First-principles data

Compound, System, Functional, Remark, Energy of the crystal that it was cut from relative to the bulk monoclinic (P21/c) phase [meV per cation]
freestanding (111)-oriented cubic Fm-3m ZrO2 thin film with a thickness of 5 cation layers, 2 O replaced by 2 F apiece on each surface per 45 Å² cell, one-shot HSE06 on r2SCAN+rVV10 orbitals and geometries, not checked against measurements, 174.4